compound	case	method	remark	harmonic wavenumber [cm^-1]
α-cristobalite SiO2(101) with 4.9 single silanols per nm²	band of the torsion of OH bonded to Hf (mixed with the skeletal bend at Hf bonded to Cl and four O; the lower in wavenumber of 2 such; one mode per cell) at the reacting site before the step O-HfCl(OH)2* + H2O → O-Hf(OH)3* + HCl (earlier: HfCl4 binds at O-H and loses Cl as HCl, then H2O replaces the grafted group's Cl with OH, releasing HCl (twice)), 1.6 nm² cell	GGA-PBEsol	such values missed their lab check in r2SCAN+rVV10; less sure, as it couples to atoms that were held	317